formula & symmetry & case & method & calculated band gap [eV] \\
\hline
M-gadolinium tantalate (110) & - & t_film = 4.8 Å & DFT-HSE06 & 4.9 \\
TaMn4Al3 (110) & No. 123 & t_film = 8.5 Å & DFT-PBEsol & 0.0 \\